formula  space group  method  net moment [μB/atom]
corundum-type Co$_2$O$_3$  -  HSE06  0.0
Cs2SnO3  Cmc21  r2SCAN  0.0
PtTeO$_3$  P2$_1$/m, monoclinic  vdW-DF-cx  0.0
IrPtZn2  P4/mmm  r2SCAN  0.0